Simulation summary

BaCd₂As₂ (space group No. 139) by HSEsol => average volume per atom 25.6 Å³/atom
Ta₂NiTe₃ (space group No. 11) by r²SCAN+rVV10 => D_calc 9.09 g/cm3, decomposition energy (negative if stable) 167 meV atom⁻¹, crystal binding energy relative to isolated atoms 5.09 eV atom⁻¹, electronic density of states at the Fermi level N(EF) 0.59 per eV per atom
BaCaHg₄P₄ (space group No. 119) by r2SCAN meta-GGA => total magnetic moment per atom 0.00 Bohr magnetons per atom
LuTiO₃Cl (space group No. 12) by GGA-PBE => E_f -3.05 eV atom⁻¹
LiMgAlF₆ (space group No. 102) by HSE06 hybrid DFT => average volume per atom 10.1 Å³/atom
RbV₂OSe₂ (space group No. 123) by r²SCAN+rVV10 => total magnetic moment per atom 0.00 Bohr magnetons per atom
NaBeP (space group No. 62) by r2SCAN meta-GGA => average volume per atom 14.7 Å³/atom
Co₂NiPt (space group No. 131) by r2SCAN meta-GGA => maximum local moment m_max 2.15 μ_B, Js 1.26 T, abs(P(EF)) 60 %, energy gain of the FM state over the most stable alternative spin configuration 162.6 meV per magnetic atom
YPdGa (space group No. 62) by DFT-LDA => E_f -0.95 eV atom⁻¹
Co₂AsO₆ (space group No. 58) by r²SCAN+U => maximum local moment m_max 0.15 μ_B, Js 0.14 T, abs(P(EF)) 100 %, energy gain of the FM state over the most stable alternative spin configuration 14 meV per magnetic atom
TiFeAs (space group Pnma), no spin by r²SCAN+rVV10 => E_f -0.60 eV atom⁻¹
Sr₄BiBr₅ (space group No. 71) by r²SCAN+rVV10 => total magnetic moment per atom 0.00 Bohr magnetons per atom